First-principles data

bare molybdenum (110) substrate, band of the rock of CH3 bonded to Ga and Mo (the lower in wavenumber of 2 such; one mode per cell) at the reacting site after the step GaMe3 → GaMe2* + Me*, 1.1 nm² surface cell | r²SCAN+rVV10 (remark: not checked against measurements; the product may have lower forms) | infrared band strength per cell for out-of-plane polarisation: 2.3 km/mol
reactant complex (RC) of the protolysis SiF4(g) + HN(CH3)2(g) → SiF3N(CH3)2(g) + HF(g), spin-zero state | PBE0-D3(BJ)//ωB97X-D3(BJ) (remark: not checked against measurements) | enthalpy at 298 K with respect to the infinitely separated reactants: -53.7 kJ mol⁻¹